* MnCrHfO7 [P-31c]: r2SCAN+U+rVV10 (remark: the magnetic order is undecided) max. atomic moment 2.61 Bohr magnetons, magnetisation μ0M 0.29 T, energy by which FM order is favored over the best competing order 0.0 meV per magnetic atom
* Bi3Mn2S7SbSe [Cm]: r2SCAN+rVV10 max. atomic moment 4.30 Bohr magnetons, magnetisation μ0M 0.00 T, energy by which FM order is favored over the best competing order -16 meV per magnetic atom
* O6SiV4 [Pnma]: r2SCAN+U max. atomic moment 2.05 Bohr magnetons, magnetisation μ0M 0.00 T, energy by which FM order is favored over the best competing order -476 meV per magnetic atom
* Cr8PaSn7GeAs7O48 [Cmm2]: DFT-HSE06 (remark: the magnetic order is undecided) max. atomic moment 2.47 Bohr magnetons, magnetisation μ0M 0.09 T, energy by which FM order is favored over the best competing order -1 meV per magnetic atom
* FeNi2Rh [P4/mmm]: DFT-r2SCAN max. atomic moment 3.27 Bohr magnetons, magnetisation μ0M 1.35 T, magnitude of the spin polarization at the Fermi level 30 %, energy by which FM order is favored over the best competing order 111 meV per magnetic atom
* CoSeTe [P2_1/c]: DFT-r2SCAN max. atomic moment 1.16 Bohr magnetons, magnetisation μ0M 0.20 T, magnitude of the spin polarization at the Fermi level 100 %, energy by which FM order is favored over the best competing order 74 meV per magnetic atom
* Y12ZrPd12Sn11 [Amm2]: DFT-r2SCAN (remark: the magnetic order is undecided) max. atomic moment 0.11 Bohr magnetons, magnetisation μ0M 0.01 T, magnitude of the spin polarization at the Fermi level 6 %
* cesium lanthanum ruthenium telluride (CsLa2RuTe2) [P-3m1]: DFT-r2SCAN (remark: the magnetic order is undecided) max. atomic moment 0.79 Bohr magnetons, magnetisation μ0M 0.05 T, energy by which FM order is favored over the best competing order 0.0 meV per magnetic atom
* manganese nickel phosphide (MnNiP) [Pnma]: DFT-r2SCAN max. atomic moment 3.44 Bohr magnetons, magnetisation μ0M 0.00 T, magnitude of the spin polarization at the Fermi level 0.00 %, energy by which FM order is favored over the best competing order -63 meV per magnetic atom
* zinc iron gallium nitride (ZnFe3Ga28N32) [P3m1]: DFT-PBEsol (remark: the magnetic order is undecided) max. atomic moment 3.27 Bohr magnetons, magnetisation μ0M 0.07 T, magnitude of the spin polarization at the Fermi level 26 %, energy by which FM order is favored over the best competing order 0.0 meV per magnetic atom
* strontium chromium niobium oxide (Sr8CrNb15O48) [P1]: DFT-r2SCAN (remark: the magnetic order is undecided) max. atomic moment 0.84 Bohr magnetons, magnetisation μ0M 0.01 T, energy by which FM order is favored over the best competing order 0.0 meV per magnetic atom
* calcium manganese nitride (Ca3MnN3) [P6_3/m]: DFT-r2SCAN max. atomic moment 1.56 Bohr magnetons, magnetisation μ0M 0.00 T, energy by which FM order is favored over the best competing order -14 meV per magnetic atom